Computed values

Cu-Mg compound CuMg [Pm-3m]
functional: GGA-PBEsol
density of states within about 0.2 eV of the Fermi energy: 0.296 states/eV per atom
average Fermi velocity: 11.62 10⁵ m/s

V6SiAs [Pm-3], -1.5% uniaxial strain along [001]
functional: GGA-PBEsol
density of states within about 0.2 eV of the Fermi energy: 1.051 states/eV per atom

B2 cobalt monoaluminide, +4.5% [111] uniaxial strain
functional: GGA-PBEsol
density of states within about 0.2 eV of the Fermi energy: 0.448 states/eV per atom
average Fermi velocity: 3.095 10⁵ m/s
strain energy per atom: 22.29 meV atom⁻¹
longitudinal stress in uniaxial tension (+) or compression (−): 13.30 GPa

bcc elemental iron
functional: GGA-PBEsol
density of states within about 0.2 eV of the Fermi energy: 0.946 states/eV per atom
average Fermi velocity: 4.142 10⁵ m/s
spin polarisation in the vicinity of the Fermi level: 45.08 %
G_H: 102.3 GPa
VRH Young's modulus: 266.1 GPa
elastic constant C11: 323.9 GPa
expt.: shear modulus = 83 GPa (bcc), Young's modulus = 211.4 GPa (293 K, soft), C11 = 233.1 GPa (α, single crystal, 300 K, adiabatic)

TaV2 Laves phase [Fd-3m], -0.75% [001] uniaxial strain
functional: GGA-PBE
remark: doubtful: the average over energy may be far from the value at the Fermi level itself, and can even change the other way
density of states within about 0.2 eV of the Fermi energy: 1.357 states/eV per atom

niobium mononitride (NbN) [Fm-3m], under an applied pressure of 4 GPa
functional: GGA-PBE
density of states within about 0.2 eV of the Fermi energy: 0.454 states/eV per atom
average Fermi velocity: 8.510 10⁵ m/s

VReS2Te2 [P-6m2], +1.5% biaxial strain in the (0001) plane
functional: rev-vdW-DF2
density of states within about 0.2 eV of the Fermi energy: 0.754 states/eV per atom
strain energy per atom: 4.436 meV atom⁻¹
mean in-plane normal stress in the tension-positive convention: 2.044 GPa

W2MoGe3Si3 [Cm]
functional: GGA-PBE
density of states within about 0.2 eV of the Fermi energy: 0.149 states/eV per atom

α-Sn [Fd-3m], +1.5% biaxial strain in the (001) plane
functional: r²SCAN
density of states within about 0.2 eV of the Fermi energy: 0.038 states/eV per atom
strain energy per atom: 3.288 meV atom⁻¹
mean in-plane normal stress in the tension-positive convention: 0.969 GPa

TiN [F-43m]
functional: GGA-PBE
density of states within about 0.2 eV of the Fermi energy: 0.429 states/eV per atom
average Fermi velocity: 5.079 10⁵ m/s

cobalt palladium nickel germanide (CoPdNi2Ge4) [Pm], -3.6% equibiaxial strain in (001)
functional: GGA-PBE
density of states within about 0.2 eV of the Fermi energy: 0.341 states/eV per atom

rutile tungsten(IV) oxide [P42/mnm]
functional: LDA
density of states within about 0.2 eV of the Fermi energy: 0.266 states/eV per atom

tin silicide (SnSi2) [I4/mmm]
functional: GGA-PBE
density of states within about 0.2 eV of the Fermi energy: 0.469 states/eV per atom
average Fermi velocity: 11.90 10⁵ m/s
structural energy difference relative to the Imm2 form: 267.3 meV atom⁻¹

tantalum molybdenum boride (TaMo2B6) [P6/mmm], applied [11-20]–[1-100] shear of +4.5%
functional: SCAN
density of states within about 0.2 eV of the Fermi energy: 0.439 states/eV per atom

FeBr2, sheet
functional: LDA
density of states within about 0.2 eV of the Fermi energy: 1.115 states/eV per atom
spin polarisation in the vicinity of the Fermi level: -100 %
largest local magnetic moment (spin contribution): 3.319 μ_B

ordered Hf0.25Ti0.75Si [Pm], +1.2% [001] uniaxial strain
functional: r²SCAN
density of states within about 0.2 eV of the Fermi energy: 0.261 states/eV per atom

antiperovskite Cr3GaN
functional: LAK
density of states within about 0.2 eV of the Fermi energy: 0.899 states/eV per atom

Y-Sc compound YSc [P-6m2]
functional: rSCAN
density of states within about 0.2 eV of the Fermi energy: 1.787 states/eV per atom
average Fermi velocity: 2.727 10⁵ m/s

vanadium tungsten oxide (VWO5) [Amm2]
functional: GGA-PBEsol
density of states within about 0.2 eV of the Fermi energy: 0.389 states/eV per atom
spin polarisation in the vicinity of the Fermi level: 66.10 %
largest local magnetic moment (spin contribution): 0.523 μ_B

NbW2Mo [Cmm2], -3% biaxial strain in the (010) plane
functional: MS2
density of states within about 0.2 eV of the Fermi energy: 0.423 states/eV per atom
average Fermi velocity: 7.697 10⁵ m/s

PtVGeSi [Pm], -3% biaxial strain in the (001) plane
functional: LDA
density of states within about 0.2 eV of the Fermi energy: 0.635 states/eV per atom

NbW2CN2 [P3m1]
functional: GGA-PBEsol
density of states within about 0.2 eV of the Fermi energy: 0.321 states/eV per atom

ordered Zr0.5Ti0.5Si [Pmmn]
functional: GGA-PBE
density of states within about 0.2 eV of the Fermi energy: 0.431 states/eV per atom

A15 Ti3Ir
functional: r²SCAN
density of states within about 0.2 eV of the Fermi energy: 1.251 states/eV per atom

titanium rhenium sulfide (TiReS4) [P-6m2], in the WReS4 lattice
functional: r²SCAN
density of states within about 0.2 eV of the Fermi energy: 0.544 states/eV per atom
spin polarisation in the vicinity of the Fermi level: 60.15 %
largest local magnetic moment (spin contribution): 0.610 μ_B

TeMoO6 [P4/mmm], under an applied pressure of 3 GPa
functional: GGA-PBE
remark: doubtful: the average over energy may be far from the value at the Fermi level itself, and can even change the other way
density of states within about 0.2 eV of the Fermi energy: 0.098 states/eV per atom

vanadium molybdenum nitride (VMoN2) [P-6m2], -1% equibiaxial strain in (0001)
functional: GGA-PBE
density of states within about 0.2 eV of the Fermi energy: 0.529 states/eV per atom
strain energy per atom: 4.182 meV atom⁻¹
mean in-plane normal stress in the tension-positive convention: -6.934 GPa

platinum selenide (PtSe), ultrathin sheet, in the PtTe lattice
functional: LDA
density of states within about 0.2 eV of the Fermi energy: 0.736 states/eV per atom

ordered Hf0.2Zr0.8N [I4/m], -0.5% [001] uniaxial strain
functional: LDA
density of states within about 0.2 eV of the Fermi energy: 0.306 states/eV per atom
strain energy per atom: 0.581 meV atom⁻¹
longitudinal stress in uniaxial tension (+) or compression (−): -3.193 GPa

Pd2NiPtGe4 [Pm], +3% biaxial strain in the (100) plane, other dimensions held
functional: GGA-PBEsol
density of states within about 0.2 eV of the Fermi energy: 0.334 states/eV per atom
strain energy per atom: 25.23 meV atom⁻¹
mean in-plane normal stress in the tension-positive convention: 8.009 GPa

vanadium cobalt boride (VCoB2) [I-4m2], under an applied pressure of 7.5 GPa
functional: GGA-PBEsol
density of states within about 0.2 eV of the Fermi energy: 0.485 states/eV per atom

Hf-Co-Ga compound HfCoGa5 [P4/mmm], +0.5% equibiaxial strain in (001)
functional: GGA-PBE
density of states within about 0.2 eV of the Fermi energy: 0.377 states/eV per atom
strain energy per atom: 0.441 meV atom⁻¹
mean in-plane normal stress in the tension-positive convention: 0.943 GPa